Simulation summary

Formula & System & Theory & Remark & NQCC C_Q for ¹⁷O [MHz] \\
\hline
amorphous InGaZnO₄ with a low mass density of 5.53 g cm⁻³ & O atom (bonded to 3 In and 1 Zn at 2.06 to 2.20 Å), defect-free, quenched sample 8 & LAK on r2SCAN geometries & such values missed their lab check; a learned potential made the glass & -1.95 \\